Relaxed structures from a DFT study of the reaction O-W(NtBu)2(NMe2)* → O-WH(NtBu)2* + MeN=CH2 (β-hydride elimination; following O-H* + W(NtBu)2(NMe2)2 → O-W(NtBu)2(NMe2)* + HNMe2; the grafted W is bonded to one O of the surface) on α-cristobalite SiO2(101) with 4.9 single silanols per nm²

They can include metastable forms, forms that only their symmetry keeps from distorting, and reference structures, such as a clean host or a free molecule. Many lattices were held, and may come from another functional. Learned potentials proposed many of the starting structures, and made any amorphous part.

A slab (10 C, 39 H, 3 N, 64 O, 32 Si and 1 W atoms), relaxed in r2SCAN+rVV10 with the first 40 atoms held:
149
Lattice="12.8567 0 0 -2.0524 12.6918 0 0 0 25" pbc="T T F"
H 7.08 2.814 6
H 3.353 5.987 6
H -0.375 9.16 6
H 8.755 12.333 6
H 1.73 0.184 6.474
H 10.859 3.357 6.474
H 7.132 6.53 6.474
H 3.405 9.703 6.474
O 5.86 1.102 7.332
O 2.133 4.275 7.332
O 11.262 7.448 7.332
O 7.535 10.621 7.332
Si 6.589 2.542 7.355
Si 2.862 5.715 7.355
Si -0.866 8.888 7.355
Si 8.264 12.061 7.355
Si 2.254 0.295 7.843
O 9.267 0.518 7.774
Si 11.383 3.467 7.843
O 5.539 3.691 7.774
Si 7.656 6.64 7.843
O 1.812 6.864 7.774
Si 3.929 9.813 7.843
O 10.941 10.037 7.774
O 0 2.816 7.898
O 9.129 5.989 7.898
O 5.402 9.162 7.898
O 1.675 12.335 7.898
Si 5.232 0.017 8.345
O 2.383 1.84 8.29
Si 1.505 3.19 8.345
O 11.512 5.013 8.29
Si 10.634 6.363 8.345
O 7.785 8.186 8.29
Si 6.907 9.536 8.345
O 4.058 11.358 8.29
O 7.806 2.577 8.414
O 4.078 5.75 8.414
O 0.351 8.923 8.414
O 9.481 12.096 8.414
Si 10.775 11.238 8.849
Si 9.109 1.72 8.854
O 10.409 2.679 8.865
Si 5.378 4.892 8.855
O 6.682 5.847 8.866
Si 1.651 8.065 8.853
O 2.955 9.019 8.867
O -0.774 12.188 8.868
O 5.244 0.658 9.832
O 1.526 3.839 9.817
O 10.672 7.001 9.825
O 6.936 10.168 9.827
O 10.52 10.661 10.336
O 8.945 1.151 10.357
O 5.187 4.321 10.357
O 1.454 7.488 10.35
O 0.122 2.118 11.225
O 9.212 5.314 11.212
O 5.497 8.482 11.237
O 1.765 11.647 11.191
Si 4.602 0.375 11.289
Si 0.873 3.556 11.258
Si 9.996 6.731 11.258
Si 6.276 9.905 11.271
O -0.172 4.74 11.608
O 8.969 7.928 11.597
O 5.253 11.102 11.614
O 3.585 1.567 11.69
Si 9.419 1.356 11.894
Si 5.665 4.513 11.894
Si 1.927 7.682 11.887
Si 11.051 10.827 11.853
O -0.337 10.175 11.973
O 7.143 3.909 12.129
O 3.403 7.076 12.123
O 10.894 0.753 12.158
O 9.528 2.92 12.287
O 5.778 6.076 12.293
O 2.036 9.242 12.292
Si 1.184 10.616 12.301
O -1.661 12.381 12.272
O 5.77 0.354 12.407
Si 12.454 1.093 12.376
O 2.043 3.599 12.366
Si 8.687 4.294 12.366
O 11.148 6.74 12.396
Si 4.947 7.457 12.374
O 7.442 9.918 12.393
Si -0.387 5.875 12.745
O 8.36 0.573 12.826
Si 3.343 2.732 12.797
O 4.631 3.717 12.848
O 0.883 6.874 12.827
Si 8.754 9.046 12.75
O 10.033 10.037 12.839
Si 5.067 12.227 12.771
O 1.306 11.357 13.716
O -0.133 1.783 13.832
O 8.905 5.017 13.818
O 5.125 8.162 13.835
H 0.799 1.801 14.111
O 2.916 2.146 14.241
H 9.81 4.972 14.16
O -0.724 5.163 14.174
H 8.68 7.379 14.237
H 6.034 8.232 14.162
O 8.434 8.312 14.17
O 4.96 11.536 14.234
H -0.361 4.28 14.315
H 4.622 10.633 14.27
H 3.479 1.54 14.801
H 6.656 1.307 15.093
H 2.812 7.947 15.134
H 5.526 2.676 15.152
W 1.369 11.601 15.609
C 6.122 1.988 15.757
H 10.639 10.732 15.802
H 1.233 7.72 15.913
N 4.239 0.453 15.993
H -0.781 9.715 15.995
C 2.307 7.818 16.094
H 0.008 0.462 16.202
N -0.45 11.786 16.243
H 6.86 2.577 16.309
H 4.622 9.294 16.286
N 2.092 10.199 16.368
C -1.291 10.602 16.376
H 1.59 1.161 16.614
H 2.669 6.892 16.55
C 0.946 0.292 16.744
C 5.243 1.2 16.734
H 4.58 12.246 16.893
C 2.596 9.014 17.009
H 3.856 2.84 17.068
C 4.105 9.146 17.237
H -1.556 10.427 17.428
C 6.108 0.247 17.556
C 4.492 2.17 17.654
H 4.495 8.235 17.7
H 0.708 0.183 17.811
H 4.324 9.992 17.89
H 6.847 0.809 18.135
H 5.202 2.777 18.223
H 0.799 8.745 18.196
H 3.436 12.359 18.246
H 3.862 1.618 18.357
C 1.877 8.845 18.351
H 2.239 7.95 18.865
H 2.056 9.712 18.991

A slab (10 C, 39 H, 3 N, 64 O, 32 Si and 1 W atoms), relaxed in r2SCAN+rVV10 with the first 40 atoms held:
149
Lattice="12.8567 0 0 -2.0524 12.6918 0 0 0 25" pbc="T T F"
H 7.08 2.814 6
H 3.353 5.987 6
H -0.375 9.16 6
H 8.755 12.333 6
H 1.73 0.184 6.474
H 10.859 3.357 6.474
H 7.132 6.53 6.474
H 3.405 9.703 6.474
O 5.86 1.102 7.332
O 2.133 4.275 7.332
O 11.262 7.448 7.332
O 7.535 10.621 7.332
Si 6.589 2.542 7.355
Si 2.862 5.715 7.355
Si -0.866 8.888 7.355
Si 8.264 12.061 7.355
Si 2.254 0.295 7.843
O 9.267 0.518 7.774
Si 11.383 3.467 7.843
O 5.539 3.691 7.774
Si 7.656 6.64 7.843
O 1.812 6.864 7.774
Si 3.929 9.813 7.843
O 10.941 10.037 7.774
O 0 2.816 7.898
O 9.129 5.989 7.898
O 5.402 9.162 7.898
O 1.675 12.335 7.898
Si 5.232 0.017 8.345
O 2.383 1.84 8.29
Si 1.505 3.19 8.345
O 11.512 5.013 8.29
Si 10.634 6.363 8.345
O 7.785 8.186 8.29
Si 6.907 9.536 8.345
O 4.058 11.358 8.29
O 7.806 2.577 8.414
O 4.078 5.75 8.414
O 0.351 8.923 8.414
O 9.481 12.096 8.414
Si 10.775 11.238 8.848
Si 9.109 1.72 8.854
O 10.409 2.678 8.866
Si 5.378 4.892 8.855
O 6.682 5.847 8.867
Si 1.65 8.065 8.853
O 2.955 9.019 8.867
O -0.773 12.187 8.869
O 5.241 0.655 9.834
O 1.526 3.838 9.817
O 10.671 7.002 9.825
O 6.936 10.168 9.827
O 10.517 10.658 10.333
O 8.943 1.152 10.358
O 5.188 4.323 10.358
O 1.451 7.492 10.352
O 0.118 2.12 11.225
O 9.208 5.313 11.21
O 5.488 8.485 11.232
O 1.758 11.65 11.203
Si 4.599 0.377 11.292
Si 0.87 3.557 11.257
Si 9.993 6.731 11.256
Si 6.271 9.906 11.269
O -0.175 4.742 11.604
O 8.965 7.928 11.592
O 5.251 11.105 11.611
O 3.584 1.572 11.691
Si 9.415 1.357 11.896
Si 5.662 4.518 11.896
Si 1.921 7.685 11.891
Si 11.044 10.825 11.852
O -0.344 10.173 11.975
O 7.139 3.916 12.138
O 3.397 7.079 12.127
O 10.89 0.756 12.161
O 9.521 2.921 12.29
O 5.773 6.082 12.293
O 2.029 9.244 12.301
Si 1.174 10.617 12.311
O -1.667 12.38 12.267
O 5.768 0.357 12.409
Si 12.451 1.093 12.375
O 2.038 3.601 12.367
Si 8.685 4.297 12.368
O 11.142 6.739 12.396
Si 4.941 7.463 12.372
O 7.434 9.913 12.395
Si -0.392 5.874 12.743
Si 8.748 9.043 12.748
O 8.357 0.572 12.828
Si 3.34 2.736 12.798
O 4.626 3.723 12.85
O 0.877 6.874 12.828
O 10.024 10.038 12.837
Si 5.063 12.227 12.771
O 1.284 11.355 13.729
O -0.132 1.782 13.83
O 8.909 5.024 13.817
O 5.121 8.172 13.832
H 0.8 1.796 14.11
H 9.819 4.987 14.148
O 2.913 2.149 14.242
O -0.731 5.157 14.17
H 8.673 7.369 14.226
H 6.03 8.236 14.159
O 8.433 8.304 14.165
O 4.95 11.528 14.229
H -0.37 4.272 14.306
H 4.65 10.611 14.252
H 3.477 1.546 14.803
H 6.647 1.295 15.106
H 2.778 7.979 15.129
H 5.525 2.671 15.168
W 1.335 11.614 15.621
C 6.117 1.978 15.772
H 10.603 10.779 15.818
H 1.178 7.74 15.861
N 4.226 0.455 16.002
C 2.247 7.831 16.071
H -0.83 9.756 16.069
H -0.011 0.521 16.185
H 6.859 2.561 16.325
H 4.555 9.295 16.345
N -0.482 11.83 16.253
N 2.028 10.204 16.391
C -1.338 10.66 16.412
H 2.594 6.894 16.517
H 1.58 1.214 16.571
C 0.928 0.355 16.726
C 5.233 1.193 16.747
H 4.557 12.228 16.901
C 2.515 9.005 17.02
H 3.86 2.845 17.084
C 4.018 9.13 17.282
H -1.622 10.524 17.464
C 6.091 0.231 17.566
C 4.488 2.166 17.669
H 4.397 8.21 17.737
H 0.695 0.277 17.797
H 4.226 9.965 17.954
H 6.834 0.785 18.147
H 5.202 2.764 18.242
H 0.69 8.72 18.162
C 1.765 8.808 18.342
H 3.413 12.346 18.254
H 3.851 1.617 18.368
H 2.109 7.899 18.842
H 1.936 9.659 19.007

A slab (10 C, 39 H, 3 N, 64 O, 32 Si and 1 W atoms), relaxed in r2SCAN+rVV10 with the first 40 atoms held:
149
Lattice="12.8567 0 0 -2.0524 12.6918 0 0 0 25" pbc="T T F"
H 7.08 2.814 6
H 3.353 5.987 6
H -0.375 9.16 6
H 8.755 12.333 6
H 1.73 0.184 6.474
H 10.859 3.357 6.474
H 7.132 6.53 6.474
H 3.405 9.703 6.474
O 5.86 1.102 7.332
O 2.133 4.275 7.332
O 11.262 7.448 7.332
O 7.535 10.621 7.332
Si 6.589 2.542 7.355
Si 2.862 5.715 7.355
Si -0.866 8.888 7.355
Si 8.264 12.061 7.355
Si 2.254 0.295 7.843
O 9.267 0.518 7.774
Si 11.383 3.467 7.843
O 5.539 3.691 7.774
Si 7.656 6.64 7.843
O 1.812 6.864 7.774
Si 3.929 9.813 7.843
O 10.941 10.037 7.774
O 0 2.816 7.898
O 9.129 5.989 7.898
O 5.402 9.162 7.898
O 1.675 12.335 7.898
Si 5.232 0.017 8.345
O 2.383 1.84 8.29
Si 1.505 3.19 8.345
O 11.512 5.013 8.29
Si 10.634 6.363 8.345
O 7.785 8.186 8.29
Si 6.907 9.536 8.345
O 4.058 11.358 8.29
O 7.806 2.577 8.414
O 4.078 5.75 8.414
O 0.351 8.923 8.414
O 9.481 12.096 8.414
Si 10.775 11.238 8.848
Si 9.109 1.721 8.852
O 10.409 2.679 8.866
Si 5.378 4.891 8.854
O 6.681 5.847 8.867
Si 1.651 8.065 8.852
O 2.954 9.02 8.868
O -0.773 12.188 8.869
O 5.246 0.658 9.832
O 1.528 3.842 9.816
O 10.673 7.002 9.825
O 6.927 10.167 9.829
O 1.454 7.484 10.349
O 10.52 10.664 10.336
O 8.944 1.153 10.357
O 5.186 4.312 10.353
O 0.121 2.12 11.217
O 9.199 5.323 11.208
O 5.486 8.491 11.247
O 1.761 11.649 11.189
Si 4.6 0.376 11.287
Si 0.871 3.559 11.254
Si 9.992 6.735 11.256
Si 6.271 9.911 11.278
O -0.175 4.741 11.603
O 8.972 7.938 11.592
O 5.256 11.114 11.629
O 3.581 1.568 11.683
Si 9.419 1.366 11.892
Si 5.663 4.509 11.89
Si 1.925 7.678 11.886
Si 11.05 10.832 11.854
O -0.338 10.179 11.975
O 7.14 3.905 12.132
O 3.399 7.069 12.129
O 10.893 0.76 12.158
O 9.532 2.932 12.28
O 5.777 6.074 12.276
O 2.035 9.24 12.285
Si 1.184 10.614 12.297
O -1.662 12.387 12.272
O 5.763 0.357 12.41
Si 12.453 1.099 12.372
O 2.039 3.6 12.364
Si 8.682 4.3 12.362
O 11.141 6.736 12.397
Si 4.944 7.453 12.376
O 7.44 9.919 12.396
Si -0.39 5.873 12.743
Si 8.755 9.051 12.75
O 8.358 0.592 12.828
Si 3.339 2.731 12.792
O 4.627 3.715 12.846
O 0.876 6.875 12.827
O 10.031 10.046 12.84
Si 5.068 12.244 12.78
O 1.319 11.349 13.715
O -0.133 1.798 13.823
O 8.902 5.023 13.814
O 5.124 8.133 13.845
H 0.801 1.819 14.099
O 2.905 2.137 14.232
H 9.81 4.981 14.15
O -0.72 5.153 14.17
H 8.679 7.374 14.225
H 6.033 8.238 14.159
O 8.447 8.311 14.168
H -0.383 4.256 14.286
H 4.517 10.737 14.342
O 4.981 11.578 14.255
H 3.454 1.515 14.784
H 2.839 7.89 15.13
H 6.62 1.299 15.173
H 5.474 2.658 15.155
W 1.372 11.555 15.612
C 6.055 1.993 15.798
H 10.678 10.541 15.896
N 4.198 0.426 16.008
H 1.307 7.645 15.994
H -0.024 0.313 16.118
C 2.386 7.773 16.116
H 4.676 9.3 16.166
H -0.711 9.589 16.176
N -0.447 11.681 16.263
H 6.765 2.605 16.361
N 2.125 10.157 16.352
H 1.534 1.075 16.506
C -1.253 10.486 16.482
H 2.794 6.867 16.575
C 0.911 0.198 16.68
C 5.152 1.219 16.765
H 3.72 2.837 16.989
C 2.691 8.996 16.99
H 4.528 12.314 17.027
C 4.205 9.168 17.142
H -1.522 10.389 17.543
C 6.003 0.31 17.649
C 4.343 2.2 17.623
H 4.637 8.278 17.609
H 0.663 0.148 17.75
H 4.434 10.035 17.765
H 5.014 2.84 18.203
H 6.697 0.906 18.25
H 3.694 1.656 18.315
H 0.964 8.705 18.274
H 3.315 12.418 18.321
C 2.045 8.838 18.369
H 2.459 7.962 18.878
H 2.235 9.721 18.984

A slab (10 C, 39 H, 3 N, 64 O, 32 Si and 1 W atoms), relaxed in r2SCAN+rVV10 with the first 40 atoms held:
149
Lattice="12.8567 0 0 -2.0524 12.6918 0 0 0 25" pbc="T T F"
H 7.08 2.814 6
H 3.353 5.987 6
H -0.375 9.16 6
H 8.755 12.333 6
H 1.73 0.184 6.474
H 10.859 3.357 6.474
H 7.132 6.53 6.474
H 3.405 9.703 6.474
O 5.86 1.102 7.332
O 2.133 4.275 7.332
O 11.262 7.448 7.332
O 7.535 10.621 7.332
Si 6.589 2.542 7.355
Si 2.862 5.715 7.355
Si -0.866 8.888 7.355
Si 8.264 12.061 7.355
Si 2.254 0.295 7.843
O 9.267 0.518 7.774
Si 11.383 3.467 7.843
O 5.539 3.691 7.774
Si 7.656 6.64 7.843
O 1.812 6.864 7.774
Si 3.929 9.813 7.843
O 10.941 10.037 7.774
O 0 2.816 7.898
O 9.129 5.989 7.898
O 5.402 9.162 7.898
O 1.675 12.335 7.898
Si 5.232 0.017 8.345
O 2.383 1.84 8.29
Si 1.505 3.19 8.345
O 11.512 5.013 8.29
Si 10.634 6.363 8.345
O 7.785 8.186 8.29
Si 6.907 9.536 8.345
O 4.058 11.358 8.29
O 7.806 2.577 8.414
O 4.078 5.75 8.414
O 0.351 8.923 8.414
O 9.481 12.096 8.414
Si 1.649 8.064 8.849
Si 9.109 1.721 8.854
O 10.409 2.679 8.865
Si 5.378 4.891 8.854
O 6.68 5.848 8.866
O 2.953 9.019 8.867
Si 10.781 11.237 8.854
O -0.774 12.195 8.866
O 5.218 0.671 9.825
O 1.526 3.861 9.805
O 10.663 7.008 9.823
O 6.917 10.158 9.834
O 1.44 7.462 10.333
O 10.591 10.655 10.349
O 8.945 1.158 10.361
O 5.19 4.31 10.352
O 0.094 2.176 11.218
Si 0.849 3.609 11.238
O 9.16 5.37 11.219
Si 4.578 0.43 11.288
Si 9.969 6.775 11.254
O 5.441 8.551 11.309
Si 6.253 9.954 11.289
O 1.744 11.7 11.252
O -0.2 4.795 11.564
O 8.967 7.995 11.579
O 5.268 11.193 11.599
O 3.56 1.627 11.68
Si 9.419 1.394 11.894
Si 5.655 4.541 11.888
Si 1.917 7.673 11.864
Si 11.077 10.874 11.882
O 3.38 7.041 12.108
O -0.313 10.246 12.121
O 10.89 0.798 12.177
O 7.124 3.926 12.156
O 5.78 6.111 12.239
O 2.052 9.24 12.219
O -1.656 12.446 12.228
O 9.523 2.967 12.255
O 2.015 3.67 12.35
O 5.765 0.449 12.385
Si 12.45 1.144 12.371
Si 8.667 4.33 12.367
O 11.114 6.77 12.4
Si 4.91 7.465 12.394
O 7.424 9.962 12.408
Si 1.238 10.628 12.363
Si -0.414 5.905 12.725
Si 8.751 9.102 12.746
O 8.367 0.623 12.846
Si 3.311 2.798 12.78
O 0.853 6.904 12.817
O 10.017 10.108 12.837
Si 5.051 12.31 12.758
O 4.604 3.773 12.85
O -0.118 1.832 13.827
O 8.902 5.033 13.826
O 1.588 11.263 13.801
O 5.025 8.066 13.898
H 0.825 1.859 14.074
H 9.82 5.016 14.137
O -0.737 5.158 14.142
O 2.858 2.214 14.221
H -0.402 4.256 14.236
H 8.661 7.411 14.205
H 5.896 8.365 14.189
O 8.467 8.356 14.166
O 4.884 11.624 14.221
H 4.008 11.252 14.382
H 3.386 1.567 14.772
H 2.493 8.272 14.907
H -0.545 11.645 14.887
H 6.451 1.288 15.023
H 5.387 2.701 15.176
H 0.908 7.788 15.545
W 1.068 11.648 15.611
C 5.969 1.962 15.731
C 1.962 7.928 15.797
N 4.062 0.463 15.954
H 2.386 6.963 16.091
H 6.749 2.493 16.284
H 4.134 9.51 16.353
N 1.541 10.192 16.466
C 5.086 1.172 16.706
H -1.631 10.52 16.846
H 4.401 12.188 16.814
H 1.823 1.544 16.886
C 2.118 8.952 16.926
H 3.778 2.86 17.121
N -0.459 12.222 17.08
C 3.602 9.157 17.241
C 1.26 0.731 17.333
C 5.945 0.183 17.495
H 4.052 8.209 17.551
C 4.407 2.153 17.67
C -1.247 11.139 17.659
H 0.407 0.948 17.977
H 0.32 8.305 17.959
H 3.733 9.888 18.042
H 6.701 0.716 18.079
H 5.165 2.724 18.213
C 1.377 8.479 18.179
H 3.268 12.291 18.178
H -0.586 10.521 18.267
H 10.784 11.529 18.259
H 3.794 1.619 18.402
H 1.81 7.54 18.535
H 1.458 9.22 18.98

A slab (8 C, 34 H, 2 N, 64 O, 32 Si and 1 W atoms), relaxed in r2SCAN+rVV10 with the first 40 atoms held:
141
Lattice="12.8567 0 0 -2.0524 12.6918 0 0 0 25" pbc="T T F"
H 7.08 2.814 6
H 3.353 5.987 6
H -0.375 9.16 6
H 8.755 12.333 6
H 1.73 0.184 6.474
H 10.859 3.357 6.474
H 7.132 6.53 6.474
H 3.405 9.703 6.474
O 5.86 1.102 7.332
O 2.133 4.275 7.332
O 11.262 7.448 7.332
O 7.535 10.621 7.332
Si 6.589 2.542 7.355
Si 2.862 5.715 7.355
Si -0.866 8.888 7.355
Si 8.264 12.061 7.355
Si 2.254 0.295 7.843
O 9.267 0.518 7.774
Si 11.383 3.467 7.843
O 5.539 3.691 7.774
Si 7.656 6.64 7.843
O 1.812 6.864 7.774
Si 3.929 9.813 7.843
O 10.941 10.037 7.774
O 0 2.816 7.898
O 9.129 5.989 7.898
O 5.402 9.162 7.898
O 1.675 12.335 7.898
Si 5.232 0.017 8.345
O 2.383 1.84 8.29
Si 1.505 3.19 8.345
O 11.512 5.013 8.29
Si 10.634 6.363 8.345
O 7.785 8.186 8.29
Si 6.907 9.536 8.345
O 4.058 11.358 8.29
O 7.806 2.577 8.414
O 4.078 5.75 8.414
O 0.351 8.923 8.414
O 9.481 12.096 8.414
Si 9.106 1.719 8.856
O 10.408 2.676 8.866
Si 5.379 4.894 8.851
O 6.681 5.85 8.865
Si 1.651 8.064 8.852
O 2.953 9.022 8.866
Si 10.779 11.238 8.853
O -0.774 12.192 8.866
O 5.226 0.666 9.824
O 1.523 3.83 9.823
O 10.654 7.002 9.825
O 6.932 10.187 9.819
O 1.463 7.474 10.345
O 10.572 10.659 10.347
O 8.921 1.147 10.359
O 5.195 4.326 10.353
O 0.062 2.165 11.238
O 9.196 5.334 11.241
O 5.447 8.53 11.21
Si 6.244 9.94 11.25
Si 4.561 0.446 11.278
Si 0.844 3.585 11.261
Si 9.976 6.755 11.263
O 1.715 11.722 11.257
O 3.567 1.665 11.638
O -0.18 4.796 11.581
O 8.952 7.961 11.589
O 5.223 11.145 11.579
Si 9.387 1.352 11.899
Si 5.658 4.558 11.887
Si 1.924 7.701 11.882
Si 11.05 10.861 11.882
O -0.337 10.239 12.108
O 10.861 0.755 12.16
O 7.122 3.939 12.161
O 5.79 6.128 12.25
O 3.399 7.102 12.152
O 2.04 9.271 12.23
O 9.486 2.917 12.287
O -1.682 12.426 12.262
O 5.748 0.459 12.38
Si 12.415 1.124 12.385
O 1.99 3.621 12.397
Si 8.673 4.306 12.389
O 11.132 6.781 12.396
Si 4.944 7.497 12.361
O 7.398 9.951 12.385
Si 1.205 10.648 12.364
Si -0.4 5.913 12.736
Si 8.72 9.084 12.736
Si 4.997 12.265 12.728
O 8.336 0.548 12.837
Si 3.327 2.791 12.79
O 4.591 3.807 12.837
O 0.87 6.913 12.827
O 9.994 10.077 12.83
O -0.191 1.807 13.843
O 8.913 5.003 13.846
O 5.189 8.208 13.814
O 1.469 11.292 13.816
H 6.105 8.173 14.133
O 8.355 8.355 14.15
O 4.653 11.519 14.145
H 0.715 1.754 14.185
O 2.991 2.147 14.228
H 9.825 4.965 14.172
O -0.745 5.184 14.153
H 4.915 10.592 14.229
H -0.351 4.318 14.313
H 8.722 7.475 14.301
H 3.676 1.65 14.754
H 5.944 2.896 14.761
H 7.22 1.687 15.006
C 6.553 2.39 15.513
W 2.224 11.74 15.521
N 4.825 0.718 15.823
H 3.458 8.035 15.838
H 7.17 3.14 16.016
H 5.44 9.542 16.284
H 0.781 11.848 16.395
C 5.673 1.659 16.533
H 4.136 3.201 16.532
N 2.966 10.569 16.575
H 2.035 8.092 16.9
C 3.124 8.175 16.869
H 7.193 0.208 17.029
C 4.758 2.661 17.249
C 5.092 9.674 17.312
C 3.568 9.547 17.388
C 6.549 0.923 17.545
H 3.552 7.377 17.484
H 5.417 10.652 17.669
H 5.364 3.387 17.799
H 5.56 8.901 17.928
H 4.105 2.142 17.955
H 7.178 1.631 18.093
H 5.929 0.376 18.26
C 3.095 9.75 18.832
H 2.006 9.695 18.884
H 3.412 10.726 19.204
H 3.518 8.974 19.476

A slab (8 C, 34 H, 2 N, 64 O, 32 Si and 1 W atoms), relaxed in r2SCAN+rVV10 with the first 40 atoms held:
141
Lattice="12.8567 0 0 -2.0524 12.6918 0 0 0 25" pbc="T T F"
H 7.08 2.814 6
H 3.353 5.987 6
H -0.375 9.16 6
H 8.755 12.333 6
H 1.73 0.184 6.474
H 10.859 3.357 6.474
H 7.132 6.53 6.474
H 3.405 9.703 6.474
O 5.86 1.102 7.332
O 2.133 4.275 7.332
O 11.262 7.448 7.332
O 7.535 10.621 7.332
Si 6.589 2.542 7.355
Si 2.862 5.715 7.355
Si -0.866 8.888 7.355
Si 8.264 12.061 7.355
Si 2.254 0.295 7.843
O 9.267 0.518 7.774
Si 11.383 3.467 7.843
O 5.539 3.691 7.774
Si 7.656 6.64 7.843
O 1.812 6.864 7.774
Si 3.929 9.813 7.843
O 10.941 10.037 7.774
O 0 2.816 7.898
O 9.129 5.989 7.898
O 5.402 9.162 7.898
O 1.675 12.335 7.898
Si 5.232 0.017 8.345
O 2.383 1.84 8.29
Si 1.505 3.19 8.345
O 11.512 5.013 8.29
Si 10.634 6.363 8.345
O 7.785 8.186 8.29
Si 6.907 9.536 8.345
O 4.058 11.358 8.29
O 7.806 2.577 8.414
O 4.078 5.75 8.414
O 0.351 8.923 8.414
O 9.481 12.096 8.414
Si 9.107 1.72 8.854
O 10.408 2.677 8.866
Si 5.379 4.893 8.853
O 6.681 5.849 8.865
Si 1.651 8.064 8.852
O 2.953 9.022 8.866
Si 10.781 11.238 8.855
O -0.774 12.194 8.865
O 5.225 0.664 9.823
O 1.52 3.841 9.818
O 10.651 7.005 9.824
O 6.925 10.185 9.821
O 1.462 7.472 10.344
O 8.926 1.148 10.357
O 5.193 4.322 10.354
O 10.589 10.66 10.352
O 0.062 2.181 11.237
O 9.179 5.354 11.241
O 5.434 8.543 11.225
Si 4.555 0.461 11.276
Si 0.839 3.604 11.255
Si 9.968 6.77 11.261
Si 6.236 9.95 11.254
O 1.711 11.738 11.285
O 3.563 1.687 11.612
O -0.189 4.812 11.571
O 8.951 7.983 11.583
O 5.221 11.164 11.58
Si 9.393 1.366 11.895
Si 5.653 4.558 11.889
Si 1.918 7.705 11.881
Si 11.058 10.874 11.891
O -0.331 10.258 12.148
O 10.866 0.772 12.166
O 7.119 3.942 12.166
O 5.782 6.13 12.24
O 3.39 7.099 12.156
O 2.04 9.275 12.22
O 9.49 2.933 12.271
O -1.679 12.442 12.257
O 5.748 0.492 12.373
Si 12.42 1.14 12.386
O 1.991 3.649 12.385
Si 8.669 4.317 12.388
O 11.121 6.792 12.397
Si 4.935 7.497 12.366
O 7.391 9.964 12.389
Si 1.217 10.655 12.393
Si -0.41 5.923 12.733
Si 8.717 9.101 12.735
Si 4.995 12.295 12.717
O 8.34 0.567 12.833
Si 3.317 2.802 12.774
O 4.591 3.804 12.847
O 0.859 6.924 12.826
O 9.989 10.096 12.831
O -0.178 1.824 13.842
O 8.913 5.005 13.848
O 5.184 8.185 13.828
O 1.521 11.27 13.849
O -0.755 5.186 14.145
H 6.104 8.154 14.135
O 8.354 8.369 14.147
O 4.633 11.565 14.139
H 0.733 1.776 14.173
O 2.954 2.131 14.194
H 9.828 4.97 14.167
H -0.36 4.32 14.303
H 8.737 7.497 14.306
H 4.956 10.664 14.278
H 6.296 2.611 14.562
H 3.642 1.646 14.729
H 7.416 1.421 15.257
C 6.737 2.245 15.493
W 2.323 11.778 15.526
N 4.831 0.789 15.791
H 7.321 3.056 15.937
H 4.345 3.459 15.974
H 5.507 9.476 16.073
H 3.458 8.07 16.182
H 0.884 11.826 16.413
C 5.649 1.782 16.468
N 3.148 10.692 16.61
C 4.756 2.966 16.857
C 5.351 9.83 17.095
C 3.322 8.362 17.227
H 5.74 10.846 17.183
H 5.341 3.698 17.42
H 6.896 0.314 17.45
H 3.926 2.627 17.483
H 2.256 8.321 17.465
C 3.863 9.776 17.458
C 6.285 1.179 17.719
H 5.92 9.178 17.764
H 3.849 7.644 17.862
H 6.919 1.916 18.219
H 5.511 0.848 18.417
C 3.658 10.195 18.917
H 4.069 11.191 19.093
H 2.593 10.213 19.157
H 4.156 9.487 19.584
